DFT results

Ni2HfCa [Fm-3m, no. 225] was studied in r2SCAN meta-GGA, where its heat of formation equals -0.05 eV per atom.

Within r2SCAN meta-GGA, InCd2CuS4 [I-42m, no. 121] is found to have a ρ of 4.75 g/cm³, a ΔE vs. competing phases of 11 meV atom⁻¹ and a cohesive energy of the solid of 3.25 eV per atom.